rev-vdW-DF2 gives the reaction Co(acac)2(g) + 16 N2O(g) → Co(s) + 10 CO2(g) + 7 H2(g) + 16 N2(g) (acac: acetylacetonate) (remark: this method missed its lab check, putting depositions too far uphill) a reaction energy (electronic) of -34.78 eV, a free energy of reaction, ΔG_r, at 200 °C and a partial pressure of 1 bar for each gas of -47.34 eV, a free energy of reaction, ΔG_r, at 300 °C and a partial pressure of 1 bar for each gas of -49.52 eV and a free energy of reaction, ΔG_r, at 400 °C and a partial pressure of 1 bar for each gas of -51.75 eV.
optB88-vdW//rev-vdW-DF2 gives the reaction Pt(CH3)2(cod)(g) + 11 H2(g) → Pt(s) + 10 CH4(g) (cod: 1,5-cyclooctadiene) (remark: this method missed its lab check, putting depositions too far uphill) a reaction energy (electronic) of -9.87 eV, a free energy of reaction, ΔG_r, at 200 °C and a partial pressure of 1 bar for each gas of -7.94 eV, a free energy of reaction, ΔG_r, at 300 °C and a partial pressure of 1 bar for each gas of -7.85 eV and a free energy of reaction, ΔG_r, at 400 °C and a partial pressure of 1 bar for each gas of -7.72 eV.